DFT results

| formula | symmetry | case | method | remark | result | expt. |
|---|---|---|---|---|---|---|
| NbNiSi (niobium nickel silicide) | F-43m, no. 216 | Fe atom occupying a Nb lattice site, 1 out of 8 | GGA-PBEsol | doubtful | density of states within about 0.4 eV of the Fermi level 0.727 states/eV per atom; spin polarisation near the Fermi level -17.53 % | - |
| H2 Mg2 O3 | P-3m1, no. 164 | 2D sheet, 1 ML | HSE06@PBE | - | electron affinity 0.86 eV | - |
| Bi1 Fe1 O6 Ru1 Ti1 | R3, no. 146 | - | SevenNet-l3i5 (machine-learned potential) | - | elastic constant C44 22.57 GPa; highest zone-centre vibration of the computed cell 549.9 cm⁻¹; energy of mixing from TiBiRu2O6 and TiBiFe2O6 in the R3 structure -5.338 meV/atom; Poisson's ratio (Hill average) 0.399; longitudinal speed of sound in a polycrystal 5.014 km/s; transverse speed of sound in a polycrystal 2.052 km/s | - |
| Cu2 Ge1 O4 | Fddd, no. 70 | In atom occupying a Ge lattice site, 1 out of 4 | PBE+D3 | doubtful: it includes the strain energy of another functional's geometry | substitution energy 0.64 eV | - |
| CdNiCl₄ (cadmium nickel chloride) | C2/m, no. 12 | 2D sheet, N = 2 layers | HSEsol | - | largest spin moment on one atom 1.690 μB | - |
| ZrTiO4 | P21 | (001) surface, 15.2 Å film | MACE-MPA-0 (machine-learned potential) | - | surface energy 2.08 J/m² | - |
| actinium mononitride (AcN) | P6₃mc, no. 186 | - | GGA-PBEsol | - | density of states within about 0.4 eV of the Fermi level 0.109 states/eV per atom | - |
| Mg2Sc2AlGaO8 | Pm | - | MACE-MPA-0 (machine-learned potential) | - | shear modulus (Hill average) 69.77 GPa; Young's modulus (Hill average) 182.8 GPa; highest zone-centre vibration of the computed cell 645.7 cm⁻¹; energy of mixing from MgScGaO4 and MgScAlO4 in the R3m structure -1.448 meV/atom | - |
| Rb-Sr-Bi compound Rb₅Sr₂Bi₃ | I4/mmm, no. 139 | (100) facet, 11.7 Å slab | GGA-PBEsol | - | surface energy 0.29 J/m² | - |
| Cd2 S1 Se1 | P3m1, no. 156 | (11-20) facet, 6.3 Å slab | GGA-PBEsol | - | surface energy 0.36 J/m² | - |
| β-GaAlO₃ | - | (001) facet, 11.1 Å slab | GGA-PBE | doubtful: it includes the strain energy of another functional's geometry | surface energy 1.16 J/m² | - |
| WVGe4 | F222 | - | GGA-PBE | - | volume 15.4 Å³ per atom | - |
| Mn-Fe-Ni compound MnFeNi | P3m1, no. 156 | - | GGA-PBEsol | - | formation energy 0.01 eV per atom | - |
| Nb-Ru-Al compound NbRuAl₂ | I-4m2, no. 119 | Zr atom occupying a Nb lattice site, dopant: Zr, 20% | GGA-PBEsol | - | density of states within about 0.4 eV of the Fermi level 0.478 states/eV per atom | - |
| TaNbN | P3m1 | - | PET-MAD-S 1.6 (machine-learned potential) | - | volume 13.5 Å³ per atom | - |
| bismuth sulphide (Bi₂S₃) | - | 2D sheet | r²SCAN | - | electron affinity 5.30 eV | - |
| C1 N1 Nb2 | Pmmn, no. 59 | neutral C-on-N antisite, 32-atom supercell, referenced to the pure elements | r²SCAN | doubtful: it includes the strain energy of another functional's geometry | formation energy 0.91 eV | - |
| FeB-type hafnium monosilicide | Pnma, no. 62 | (100) facet, 17.1 Å slab | r²SCAN | - | density of states within about 0.2 eV of the Fermi level 0.436 states/eV per atom | - |
| HfTaNbC₃ (hafnium tantalum niobium carbide) | P3m1, no. 156 | Ti atom occupying a Nb lattice site, 1 out of 4 | GGA-PBE | - | substitution energy -0.63 eV | - |
| CdZn2Te3 | P3m1 | Au substituting for Zn (site 1 of 2), 1 in 8 | r²SCAN | - | substitution energy 1.54 eV | - |
| δ′-dititanium nitride | - | (101) facet, 11.2 Å slab | PW91 | - | work function 1.98 eV | - |
| Bi1 Cu1 O1 Se1 | P4/nmm, no. 129 | - | GGA-PBE | - | volume 17.8 Å³ per atom | - |
| Pd-Ag-Sn compound Pd₂AgSn₂ | P3m1, no. 156 | - | GGA-PBEsol | - | bulk modulus 118 GPa | - |
| C40 niobium disilicide | - | (0001) facet, 13.2 Å slab | GGA-PBE | - | work function 4.04 eV | NbSi2 (P6222): work function = 4.34 eV |